Computed values

BaMg3Ga2 (C2/m) / r²SCAN / elastic constant C11 56.5 GPa / elastic constant C12 28.1 GPa / elastic constant C13 30.9 GPa / elastic constant C22 73.1 GPa / elastic constant C23 22.1 GPa / elastic constant C33 62.2 GPa